First-principles data

[PBE] rhombohedral ordered Hf0.75Zr0.25N(11-20) (space group No. 166), film 6.4 angstroms in thickness: surface energy γ = 2.7 J m⁻²
[MEAM (force field)] orthorhombic Ni3Pd(100) (space group No. 59), film 4.2 angstroms in thickness: surface energy γ = 1.5 J m⁻²
[PBEsol] orthorhombic ScTaAl2(100) (space group No. 31), film 5.7 angstroms in thickness: surface energy γ = 1.6 J m⁻²
[PBE] monoclinic ordered Sn0.5Ge0.5S0.5Te0.5(010) (space group No. 8), film 6.3 angstroms in thickness: surface energy γ = 0.3 J m⁻²
[PET-OMat-S (machine-learned potential)] tetragonal TiMo4(110) (space group No. 87), film 15.0 angstroms in thickness: surface energy γ = 3.1 J m⁻²
[PET-OMAD-S (machine-learned potential)] rhombohedral HfSiC2(11-20) (space group No. 160), film 6.6 angstroms in thickness: surface energy γ = 1.6 J m⁻²
[PBEsol] orthorhombic PdNiGeSi(010) (space group No. 26), film 5.9 angstroms in thickness: surface energy γ = 1.8 J m⁻²
[PBE] tetragonal LaTi2TaO8(100) (space group No. 119), film 10.6 angstroms in thickness: surface energy γ = 0.2 J m⁻²
[LDA] ilmenite-type MgGeO3(0001), film 4.6 angstroms in thickness (remark: doubtful: it includes the strain energy of another functional's geometry): surface energy γ = 1.3 J m⁻²
[PET-OMat-S (machine-learned potential)] tetragonal TiNi2AuZn2(110) (space group No. 99), film 6.3 angstroms in thickness: surface energy γ = 1.4 J m⁻²
[SevenNet-l3i5 (machine-learned potential)] tetragonal WGeSi(110) (space group No. 107), film 9.2 angstroms in thickness: surface energy γ = 1.6 J m⁻²
[PBEsol] rock-salt ZrN (space group Fm-3m), (001) surface, 6.8 Å film: surface energy γ = 1.6 J m⁻²
[PET-OMat-S (machine-learned potential)] tetragonal CrTaO4(110) (space group No. 109), film 7.0 angstroms in thickness: surface energy γ = 1.2 J m⁻²
[PBE] orthorhombic Si2N2O(010) (space group No. 36), film 5.5 angstroms in thickness: surface energy γ = 2.0 J m⁻²
[PBE] cubic Mo(110) (space group No. 229), film 13.4 angstroms in thickness: surface energy γ = 2.8 J m⁻²; vs lab value: Mo (Im-3m): mean surface energy = 1.96 J/m² (solid-vapor, at the melting point)
[PET-OMAD-S (machine-learned potential)] trigonal CdGeN2(11-20) (space group No. 156), film 6.6 angstroms in thickness: surface energy γ = 0.7 J m⁻²